* Mn3Ni2Be20Al5 (I-4m2, tetragonal): r²SCAN mean atomic volume 9 A^3/atom
* BaNiTiO4 (Pmc2_1, orthorhombic): r2SCAN+U formation energy from the elements -2.6 eV atom⁻¹